## SiO2 (P41212), α-cristobalite structure
DFT-PBEsol results
a: 5.024 Å
lattice parameter c: 7.001 Å

## molybdenum monocarbide (P-6m2, hexagonal), Zr substitutional on Mo (Zr_{Mo}), chemical-potential range limited by precipitation of the pure elements or by vacancies forming spontaneously, without other compounds as competing phases
RPBE on r²SCAN geometries results
remark: not checked against measurements
defect formation energy of dissolved Zr, Mo-rich chemical potentials, bulk Zr reference: 0.80 eV
defect formation energy of dissolved Zr, C-rich chemical potentials, bulk Zr reference: 0.43 eV